We ran transition-state theory on ωB97M-V//r2SCAN+rVV10 on the reaction GaCl3(g) + H* → GaCl2* + HCl(g) (exchange with a surface group; the two bonds swap partners) at a surface Ge atom next to Si on H-passivated Si(001)-(2×1) (A = 2.36 nm² per surface cell) (remark: not checked against measurements) and found that its log10 r (r in s⁻¹ per free site), from the gas phase at 1 Torr and 400 °C is -2.8, its log10 r (r in s⁻¹ per free site), from the gas phase at 1 Torr and 600 °C is -1.5, its log10 r (r in s⁻¹ per free site), from the gas phase at 1 Torr and 800 °C is -0.7, its log10 r (r in s⁻¹ per free site), from the gas phase at 1 Torr and 1000 °C is -0.1, its log10 k (s⁻¹) for barrier crossing from the adsorbed state, 400 °C is 3.5 and its log10 k (s⁻¹) for barrier crossing from the adsorbed state, 600 °C is 5.7. When the reaction O-WCl4* + SiH4 → O-WHCl3* + SiH3Cl (ligand swap with a co-reactant; following O-H* + WCl5 → O-WCl4* + HCl; the grafted W is bonded to one O and one OH of the surface) on α-cristobalite SiO2(101) with 4.9 single silanols per nm² (1.63 nm² cell) is calculated with transition-state theory on rev-vdW-DF2//r2SCAN+rVV10 (remark: not checked against measurements), the log10 r (r in s⁻¹ per free site), from the gas phase at 1 Torr and 100 °C is -5.2, the log10 r (r in s⁻¹ per free site), from the gas phase at 1 Torr and 200 °C is -3.3, the log10 r (r in s⁻¹ per free site), from the gas phase at 1 Torr and 300 °C is -2.1, the log10 r (r in s⁻¹ per free site), from the gas phase at 1 Torr and 400 °C is -1.3, the log10 k (s⁻¹) for barrier crossing from the adsorbed state, 100 °C is 0.8 and the log10 k (s⁻¹) for barrier crossing from the adsorbed state, 200 °C is 3.2. We ran transition-state theory on HSE06-D3(BJ)//r2SCAN+rVV10 on the etch step H2O2(g) → H2O (near the surface, with no covalent bond to it) + O (on its neighbour Si and the site's own Si), with the surface's Si-Si (the named bond) parted (the first reaction of H2O2 near the Si-Si back bond of (*Si)3SiH) on Si(111) with one H on each top Si atom (surface area of 1.15 nm² per cell) (remark: r2SCAN+rVV10 missed its lab check on barriers; a structure isn't fully relaxed; another bond may react more easily) and found that its log10 r (r in s⁻¹ per free site) from the gas phase at 1 Torr, 25 °C is -18.2, its log10 r (r in s⁻¹ per free site) from the gas phase at 1 Torr, 250 °C is -9.3, its log10 r (r in s⁻¹ per free site) from the gas phase at 1 Torr, 600 °C is -4.4 and its log10 k (k in s⁻¹) at 25 °C, starting from the adsorbed state is -10.5. When the ligand transfer F* + Si(CH3)4 → CH3* + SiF(CH3)3, which hands CH3 to a top Hf atom (originally bonded to 5 F and 3 O) on fluorinated (-111)-oriented slab of monoclinic HfO2 with 18.3 × 10¹⁴ fluorine atoms per cm² (surface area of 1.31 nm² per cell) is calculated with transition-state theory on rev-vdW-DF2//r2SCAN+rVV10 (remark: r2SCAN+rVV10 missed its lab check on barriers; a higher saddle may lie on the way; other bonds change too; the products lie above the transition state; the starting site has a lower form; the surface is metastable, as it has a lower form), the log10 r (r in s⁻¹ per free site) from the gas phase at 1 Torr, 150 °C is -16.5, the log10 r (r in s⁻¹ per free site) from the gas phase at 1 Torr, 250 °C is -13.3, the log10 r (r in s⁻¹ per free site) from the gas phase at 1 Torr, 350 °C is -11.0, the log10 k (k in s⁻¹) at 150 °C, starting from the adsorbed state is -8.7, the log10 k (k in s⁻¹) at 250 °C, starting from the adsorbed state is -4.9 and the log10 k (k in s⁻¹) at 350 °C, starting from the adsorbed state is -2.4. We ran transition-state theory on RPBE//r2SCAN+rVV10 on the reaction SiHCl(g) + H* → SiH2Cl* (insertion in a surface bond) at a surface Si atom on H-covered 4H-SiC(11-20) (1.07 nm² cell) (remark: not checked against measurements) and found that its log10 r (r in s⁻¹ per free site), from the gas phase at 1 Torr and 1100 °C is 0.4, its log10 r (r in s⁻¹ per free site), from the gas phase at 1 Torr and 1350 °C is 0.7 and its log10 r (r in s⁻¹ per free site), from the gas phase at 1 Torr and 1600 °C is 0.9. When the etch step (*Ge)2GeF2 + HF(g) → (*Ge)GeF3 + *GeH (HF breaking the Ge-Ge back bond; once the site has reacted with 1 HF) on H-terminated Ge(111) (one H per surface Ge atom) (simulation cell of 1.25 nm²) is calculated with transition-state theory on r2SCAN+rVV10 (remark: this method missed its lab check on barriers), the log₁₀ of the barrier-crossing rate (s⁻¹ per free site) from the gas phase at 25 °C and 1 Torr is -15.3, the log₁₀ of the barrier-crossing rate (s⁻¹ per free site) from the gas phase at 250 °C and 1 Torr is -7.6, the log₁₀ of the barrier-crossing rate (s⁻¹ per free site) from the gas phase at 600 °C and 1 Torr is -3.3, the log₁₀ of the surface reaction rate constant k (s⁻¹) from the adsorbed state at 25 °C is -12.4, the log₁₀ of the surface reaction rate constant k (s⁻¹) from the adsorbed state at 250 °C is -1.9 and the log₁₀ of the surface reaction rate constant k (s⁻¹) from the adsorbed state at 600 °C is 3.8. When the reaction O-AlCl2* + H2O → O-AlCl(OH)* + HCl (co-reactant's ligand exchange; following O-H* + AlCl3 → O-AlCl2* + HCl; the grafted Al is bonded to one O and one OH of the surface) on non-crystalline InGaZnO4 with 6.9 surface OH per nm² (A = 1.16 nm² per surface cell) is calculated with transition-state theory on HSE06-D3(BJ)//r2SCAN+rVV10 (remark: r2SCAN+rVV10 missed its lab check on barriers; a higher saddle may lie on the way; one patch of a glass that a learned potential made; the barrier may be largely the molecule's release from another site; the products lie above the transition state), the log10 r (r in s⁻¹ per free site), from the gas phase at 1 Torr and 100 °C is 0.6, the log10 r (r in s⁻¹ per free site), from the gas phase at 1 Torr and 200 °C is 0.9, the log10 r (r in s⁻¹ per free site), from the gas phase at 1 Torr and 300 °C is 1.0, the log10 r (r in s⁻¹ per free site), from the gas phase at 1 Torr and 400 °C is 1.1, the log10 k (s⁻¹) for barrier crossing from the adsorbed state, 100 °C is 1.3 and the log10 k (s⁻¹) for barrier crossing from the adsorbed state, 200 °C is 3.6. We ran transition-state theory on RPBE//r2SCAN+rVV10 on the reaction W(CO)6 → W(CO)5* + CO* (dissociative adsorption) on clean Cu(111) (A = 0.88 nm² per surface cell) (remark: r2SCAN+rVV10 missed its lab check on barriers; a barrierless path may exist) and found that its log10 r (r in s⁻¹ per free site), from the gas phase at 1 Torr and 100 °C is -27.2, its log10 r (r in s⁻¹ per free site), from the gas phase at 1 Torr and 200 °C is -21.5, its log10 r (r in s⁻¹ per free site), from the gas phase at 1 Torr and 300 °C is -17.7 and its log10 r (r in s⁻¹ per free site), from the gas phase at 1 Torr and 400 °C is -15.0. We ran transition-state theory on rev-vdW-DF2//r2SCAN+rVV10 on the reaction SiH2Cl2(g) → SiHCl2* + H* (dissociative adsorption) at the two atoms of one dimer (bare Si and bare Si) on clean Si0.75Ge0.25(001)-(2×1) surface of a layer commensurate with the silicon lattice (−1.0% in-plane strain) (A = 2.36 nm² per surface cell) (remark: r2SCAN+rVV10 missed its lab check on barriers; one random arrangement of the alloy) and found that its log10 r (r in s⁻¹ per free site), from the gas phase at 1 Torr and 400 °C is 1.1, its log10 r (r in s⁻¹ per free site), from the gas phase at 1 Torr and 600 °C is 1.3, its log10 r (r in s⁻¹ per free site), from the gas phase at 1 Torr and 800 °C is 1.4, its log10 r (r in s⁻¹ per free site), from the gas phase at 1 Torr and 1000 °C is 1.5, its log10 k (s⁻¹) for barrier crossing from the adsorbed state, 400 °C is 9.6 and its log10 k (s⁻¹) for barrier crossing from the adsorbed state, 600 °C is 10.2. When the reaction AsH3(g) → AsH2* + H* (dissociative adsorption) at the two atoms of one dimer (bare Si and bare Si) on clean Si0.25Ge0.75(001)-(2×1) surface of a layer commensurate with the silicon lattice (−3.0% in-plane strain) (A = 2.36 nm² per surface cell) is calculated with transition-state theory on rev-vdW-DF2//r2SCAN+rVV10 (remark: r2SCAN+rVV10 missed its lab check on barriers; one random arrangement of the alloy), the log10 r (r in s⁻¹ per free site), from the gas phase at 1 Torr and 300 °C is 3.4, the log10 r (r in s⁻¹ per free site), from the gas phase at 1 Torr and 400 °C is 3.2, the log10 r (r in s⁻¹ per free site), from the gas phase at 1 Torr and 500 °C is 3.1, the log10 k (s⁻¹) for barrier crossing from the adsorbed state, 300 °C is 8.2, the log10 k (s⁻¹) for barrier crossing from the adsorbed state, 400 °C is 8.8 and the log10 k (s⁻¹) for barrier crossing from the adsorbed state, 500 °C is 9.3. We ran transition-state theory on r2SCAN+rVV10 on the etch step (*N)2TiF2 + H2O(g) → (*N)TiF2(OH) + *NH (H2O breaking the Ti-N back bond; once the site has reacted with 1 HF; Ti in place of the reacting Si atom; the site also has a dative bond to *NH2) on β-Si3N4(0001) with 6.0 NH2 and 6.0 NH per nm² (1.50 nm² cell) (remark: this method missed its lab check on barriers) and found that its log₁₀ of the barrier-crossing rate (s⁻¹ per free site) from the gas phase at 25 °C and 1 Torr is 3.0, its log₁₀ of the barrier-crossing rate (s⁻¹ per free site) from the gas phase at 250 °C and 1 Torr is 2.3, its log₁₀ of the barrier-crossing rate (s⁻¹ per free site) from the gas phase at 600 °C and 1 Torr is 2.1, its log₁₀ of the surface reaction rate constant k (s⁻¹) from the adsorbed state at 25 °C is 4.6, its log₁₀ of the surface reaction rate constant k (s⁻¹) from the adsorbed state at 250 °C is 7.4 and its log₁₀ of the surface reaction rate constant k (s⁻¹) from the adsorbed state at 600 °C is 8.9. We ran transition-state theory on rev-vdW-DF2//r2SCAN+rVV10 on the reaction SiH3CH3(g) → SiH2CH3* + H* (dissociative adsorption) at the two atoms of one dimer (bare Si and bare Si) on clean Si(001)-(2×1) with one subsurface Sn atom just below the reaction site (A = 2.36 nm² per surface cell) (remark: r2SCAN+rVV10 missed its lab check on barriers) and found that its log10 r (r in s⁻¹ per free site), from the gas phase at 1 Torr and 400 °C is 2.6, its log10 r (r in s⁻¹ per free site), from the gas phase at 1 Torr and 600 °C is 2.5, its log10 r (r in s⁻¹ per free site), from the gas phase at 1 Torr and 800 °C is 2.4, its log10 r (r in s⁻¹ per free site), from the gas phase at 1 Torr and 1000 °C is 2.4, its log10 k (s⁻¹) for barrier crossing from the adsorbed state, 400 °C is 9.6 and its log10 k (s⁻¹) for barrier crossing from the adsorbed state, 600 °C is 10.2. We ran transition-state theory on r2SCAN+rVV10 on the reaction H2 → H* + H* (dissociative adsorption) on bare TiN film surface, (100) orientation (A = 1.16 nm² per surface cell) (remark: this method missed its lab check on barriers) and found that its log10 r (r in s⁻¹ per free site), from the gas phase at 1 Torr and 100 °C is -5.7, its log10 r (r in s⁻¹ per free site), from the gas phase at 1 Torr and 200 °C is -3.7, its log10 r (r in s⁻¹ per free site), from the gas phase at 1 Torr and 300 °C is -2.4 and its log10 r (r in s⁻¹ per free site), from the gas phase at 1 Torr and 400 °C is -1.5. We ran transition-state theory on RPBE//r2SCAN+rVV10 on the reaction AsH3(g) → AsH2* + H* (dissociative adsorption) at the two atoms of one dimer (bare As and bare As) on adsorbate-free c(4×4)β GaAs(001) (at the center dimer of a dimer block, 1.28 nm² supercell) (remark: r2SCAN+rVV10 missed its lab check on barriers) and found that its log10 r (r in s⁻¹ per free site), from the gas phase at 1 Torr and 400 °C is -10.0, its log10 r (r in s⁻¹ per free site), from the gas phase at 1 Torr and 550 °C is -7.5 and its log10 r (r in s⁻¹ per free site), from the gas phase at 1 Torr and 700 °C is -5.8. When the ligand transfer F* + SiCl4 → Cl* + SiFCl3, which hands Cl to the added Al atom (originally bonded to 5 F) on α-AlF3(01-12) with one added AlF3 unit (1.92 nm² cell) is calculated with transition-state theory on r2SCAN+rVV10 (remark: this method missed its lab check on barriers; a higher saddle may lie on the way; the barrier may be largely the molecule's release from another site; the products lie above the transition state), the log10 r (r in s⁻¹ per free site) from the gas phase at 1 Torr, 150 °C is -5.8, the log10 r (r in s⁻¹ per free site) from the gas phase at 1 Torr, 250 °C is -4.3, the log10 r (r in s⁻¹ per free site) from the gas phase at 1 Torr, 350 °C is -3.4, the log10 k (k in s⁻¹) at 150 °C, starting from the adsorbed state is -1.9, the log10 k (k in s⁻¹) at 250 °C, starting from the adsorbed state is 0.9 and the log10 k (k in s⁻¹) at 350 °C, starting from the adsorbed state is 2.8. We ran transition-state theory on RPBE//r2SCAN+rVV10 on the reaction NH3(g) + CH3* → NH2* + CH4(g) (exchange with a surface group; the molecule's H atom bonds to the surface group's C atom, and the rest of the molecule stays on the surface) at a surface Ga atom on otherwise hydrogen-terminated GaN(0001) surface with one substitutional aluminum atom on the nearest same-sublattice top-layer site not bonded to the reaction site (H coverage of 3/4 monolayer, adjacent Ga-H group, surface supercell of 1.05 nm²) (remark: not checked against measurements) and found that its log10 r (r in s⁻¹ per free site), from the gas phase at 1 Torr and 700 °C is 0.2, its log10 r (r in s⁻¹ per free site), from the gas phase at 1 Torr and 900 °C is 0.6, its log10 r (r in s⁻¹ per free site), from the gas phase at 1 Torr and 1100 °C is 0.8, its log10 k (s⁻¹) for barrier crossing from the adsorbed state, 700 °C is 5.9, its log10 k (s⁻¹) for barrier crossing from the adsorbed state, 900 °C is 7.1 and its log10 k (s⁻¹) for barrier crossing from the adsorbed state, 1100 °C is 8.0. When the etch step SF6(g) → 2 F (each on 1 Si) + SF4 (on 1 Ni), where the SF4 is held only through its F, with no bond from its S to the surface (SF6 breaking its S-F bond) on clean Pnma-NiSi(010) (shortest cell edge along b) (surface area of 1.13 nm² per cell) is calculated with transition-state theory on RPBE//r2SCAN+rVV10 (remark: not checked against measurements; a structure isn't fully relaxed; the surface is metastable, as it has a lower form), the log10 r (r in s⁻¹ per free site) from the gas phase at 1 Torr, 25 °C is -3.3, the log10 r (r in s⁻¹ per free site) from the gas phase at 1 Torr, 250 °C is -0.2 and the log10 r (r in s⁻¹ per free site) from the gas phase at 1 Torr, 600 °C is 1.7. We ran transition-state theory on ωB97M-V//r2SCAN+rVV10 on the reaction O-H* + ZnMe2 → O-ZnMe* + CH4 (first ligand exchange) on hydroxylated beta-Ga2O3 (010) surface with 5.8 terminal and 5.8 bridging OH groups per square nanometre (A = 1.37 nm² per surface cell) (remark: r2SCAN+rVV10 missed its lab check on barriers) and found that its log10 r (r in s⁻¹ per free site), from the gas phase at 1 Torr and 300 °C is 4.6, its log10 r (r in s⁻¹ per free site), from the gas phase at 1 Torr and 400 °C is 4.2, its log10 k (s⁻¹) for barrier crossing from the adsorbed state, 100 °C is 8.4, its log10 k (s⁻¹) for barrier crossing from the adsorbed state, 200 °C is 9.4, its log10 k (s⁻¹) for barrier crossing from the adsorbed state, 300 °C is 10.0 and its log10 k (s⁻¹) for barrier crossing from the adsorbed state, 400 °C is 10.5.